Computed values

We ran HSE on NdO3H3 (P63/m, #176) (remark: 4f levels left out) and found that its calculated band gap is 5.46 eV.

We ran HSE06+D3 on Bi2GeS4 (R-3m, #166) and found that its calculated band gap is 1.04 eV.

When NaBaHfSbO6 (P42/nnm) is calculated with HSE, the calculated band gap is 5.34 eV.

We ran HSE06 with spin-orbit coupling on W3SeS5 (Cc) and found that its calculated band gap is 1.48 eV.

When Zr5Al6Nd23N24 (P-3m1, #164) is calculated with r²SCAN (remark: 4f levels left out), the calculated band gap is 0.00 eV.

When Sc2Ni21B6 (Fm-3m) is calculated with r²SCAN, the calculated band gap is 0.00 eV.

We ran HSE on Ca3P2O8 (P21/c, #14) and found that its calculated band gap is 6.90 eV.

When Na3LiO2 (Ibam) is calculated with DD-RSH-CAM, the calculated band gap is 6.22 eV.

We ran r2SCAN0 on Er8AgAl7O24 (P-1) (remark: 4f levels left out) and found that its calculated band gap is 3.51 eV.

When Fr3C8 (R-3m, #166) is calculated with r2SCAN+rVV10, the calculated band gap is 0.00 eV.

When VCuRb2Te2Se2 (C2/c, #15) is calculated with HSE, the calculated band gap is 1.49 eV.

When Zn12NaK3O14 (Pm, #6) is calculated with HSE, the calculated band gap is 2.39 eV.

When Zr11C8 (C2/m) (no spin) is calculated with r²SCAN, the calculated band gap is 0.00 eV.

We ran r²SCAN on RaAl4 (I4/mmm) and found that its calculated band gap is 0.00 eV.

We ran r²SCAN on TiFe3Co8Ge4 (Pm-3m) and found that its calculated band gap is 0.00 eV.

When K3Yb2(PO4)3 (Ia-3d) is calculated with HSE, the calculated band gap is 4.47 eV.

We ran HSE on Nd6GeV5O24 (Imm2) (remark: 4f levels left out) and found that its calculated band gap is 0.68 eV.

We ran HSE on Bi3GeVMoO12 (Cc) and found that its calculated band gap is 3.63 eV.

When AlGaGeSiSe2 (R-3m, #166) is calculated with HSE, the calculated band gap is 0.91 eV.

When Bi3SrBa6RbTe3 (R3, #146) is calculated with r2SCAN+rVV10, the calculated band gap is 1.38 eV.

We ran HSE on Bi2OF4 (C2/c, #15) and found that its calculated band gap is 5.72 eV.

When Ge2TeSe (P63mc) is calculated with HSE, the calculated band gap is 0.40 eV.

We ran GW (G0W0 from r2SCAN) on BeY2O4 (Pnma, #62) (start: r²SCAN) and found that its calculated band gap is 6.52 eV.

We ran r2SCAN+rVV10 on InAl2Sb3 (Cc) and found that its calculated band gap is 1.33 eV.

We ran r2SCAN+rVV10 on SnInS2Cl (Pnma, #62) and found that its calculated band gap is 2.06 eV.

When ordered Ta7Te5.5Se7.5 (R3, #146) is calculated with r²SCAN, the calculated band gap is 0.13 eV.

When PdZn7Cu16Si8Te16S16 (P2, #3) is calculated with r2SCANh, the calculated band gap is 0.31 eV.

When SiO5S (P212121, #19) is calculated with HSE, the calculated band gap is 6.40 eV.

We ran DD-RSH-CAM with spin-orbit coupling on BiAlO3 (Pmc21) and found that its calculated band gap is 3.94 eV.

When GaLu5Te4 (C2/m, #12) is calculated with r2SCAN+rVV10, the calculated band gap is 0.00 eV.

We ran r²SCAN on ThMgN2 (R-3m, #166) and found that its calculated band gap is 1.91 eV.

When Ga4CuCo3 (R3, #146) is calculated with HSE, the calculated band gap is 0.00 eV.